compound & space group & system & theory & remark & dissolution energy of V with elemental bulk V and Ta as reference states [eV] \\
\hline
N$_5$Ta$_4$ & I4/m, no. 87 & vanadium substituting for Ta & RPBE on r2SCAN geometries & not checked against measurements & 0.20 \\